Computed values

At the r2SCAN level, tetragonal Sc5PdAl4 intermetallic in #123 shows a Fermi-level density of states of 0.38 per eV per atom. At the r2SCAN level, MoNiPt6 in C2/m shows a Fermi-level density of states of 0.81 per eV per atom. According to r2SCAN, Y4NiS3 in P2/c has a Fermi-level density of states of 0.40 per eV per atom. At the r2SCAN level, orthorhombic Hf2Pd2Au intermetallic in #63 shows a Fermi-level density of states of 0.50 per eV per atom.